Simulation summary

Task: estimate the PBEsol on r²SCAN+rVV10 geometries result for an M-phase (P21/c) Hf₀.₅Zr₀.₅O₂ (110) film with 8 layers of metal ions and vacuum on both sides (Hf and Zr in alternate planes, with 4 H2O taken up on each face per 38 Å² cell) (remark: the same calculation in r2SCAN+rVV10 missed its lab check).
Answer: surface energy σ (mean of both faces, relative to the crystal and free H2O at 0 K) -0.70 J/m² and adsorption energy per H₂O relative to the bare film (negative if favorable) -1.284 eV

Task: estimate the PBEsol on r²SCAN+rVV10 geometries result for a free-standing (-101) film of 7 cation layers cut from monoclinic (P21/c) ZrO2 (bare) (remark: not checked against measurements).
Answer: surface energy σ (mean of both faces) 1.33 J/m², energy with respect to the bulk monoclinic (P21/c) phase 418.5 meV per cation and magnitude of the vacuum potential step across the slab 0.00 eV

Task: estimate the HSE06 on r²SCAN+rVV10 geometries result for a free-standing (101) slab of polar orthorhombic (Pca21) HfO₂ with 8 cation layers (polar axis c, in-plane lattice relaxed, with areas as cut, with 1 × (OH⁻ added on the positive face and H⁺ added on the negative face) per 36 Å² cell) (remark: not checked against measurements).
Answer: surface energy σ (mean of both faces, relative to the crystal and free H2O at 0 K) 1.17 J/m², E_form from bulk monoclinic P21/c and free molecular H₂O at 0 K 403.9 meV per cation and energy of the parent bulk crystal relative to the bulk monoclinic (P21/c) phase 72.4 meV per cation

Task: estimate the LDA on r²SCAN+rVV10 geometries result for a substrate-free film of 4 cation layers cut parallel to (110) from crystalline TiO₂ of the α-PbO₂ structure type (Pbcn) (indexed on a 4.5 × 5.5 × 4.9 Å cell, bare) (remark: not checked against measurements).
Answer: surface energy σ (mean of both faces) 1.19 J/m² and magnitude of the vacuum potential step across the slab 0.00 eV